At the r2SCAN+rVV10 level, an orthorhombic (Pca2_1) Hf$_{0.5}$Zr$_{0.5}$O$_2$(001) ferroelectric capacitor with Mo(110) electrodes at zero bias (film: ordered alloy of 8 cation planes, electrodes: bcc Mo strained to the film, interfaces: abrupt, single domain, P reference: cubic fluorite, added F at top interface: 1/2 per outermost cation, P direction: away from top interface) (remark: not checked against measurements; includes any change in the interface's reconstruction) shows an energy change from the stoichiometric interface (relative to F2 at 0 K, uncorrected) of -4.33 eV per F added.